First-principles data

r²SCAN gives Al2CaCu2Sc (P-3m1, no. 164) a density of 3.840 g/cm³, a mean distance to the nearest neighbour of 2.705 Å, a lattice constant a of 4.366 Å, a lattice constant c of 6.970 Å and a mean distance from the Al site to its 10 nearest neighbours of 2.874 Å.

r²SCAN gives AsPbTi2Zr2 (I4mm, no. 107) a density of 7.901 g/cm³, a mean distance to the nearest neighbour of 2.777 Å, a lattice constant a of 3.899 Å, a lattice constant c of 15.49 Å and a mean distance from the As site to its 9 nearest neighbours of 2.780 Å.

r²SCAN predicts that AuCu3Pd2 (P4/mmm, no. 123) has a density of 12.21 g/cm³, a mean distance to the nearest neighbour of 2.594 Å, a lattice constant a of 3.046 Å, a lattice constant c of 8.804 Å and a mean distance from the Au site to its 8 nearest neighbours of 2.645 Å.

r²SCAN gives Sc2O (P-3m1) a density of 3.764 g/cm³, a mean distance to the nearest neighbour of 2.237 Å, a lattice constant a of 3.225 Å, a lattice constant c of 5.188 Å and a mean distance from the O site to its 6 nearest neighbours of 2.237 Å.